optB86b-vdW on r2SCAN geometries gives a Pd-on-Co substitution (Pd_{Co}) in CoSi2 in Fm-3m (remark: not checked against measurements) a solution energy (against bulk Pd and bulk Co) of 0.72 eV.
PBEsol on r2SCAN geometries gives ruthenium interstitial in amorphous CaMgSi2O6 (+2 charge state, Fermi level at the middle of the gap, averaged over supercells using the most stable site in each) (remark: not checked against measurements; a learned potential made the glass) a solution energy (against bulk Ru) of 3.56 eV and a solution energy (against a free Ru atom) of -4.21 eV.
PBEsol on r2SCAN geometries predicts that a Nb-on-Mo substitution (Nb_{Mo}) in Mo3Si in Pm-3n (chemical potentials bounded by the elemental phases or spontaneous vacancy formation, competing compounds not considered) (remark: not checked against measurements) has a solution energy (Mo-rich, Nb from bulk Nb) of -0.34 eV and a solution energy (Si-rich, Nb from bulk Nb) of -0.83 eV.
r2SCAN meta-GGA gives Zn on W's site in W2C in P-31m (remark: not checked against measurements) a solution energy (against bulk Zn and bulk W) of 1.14 eV.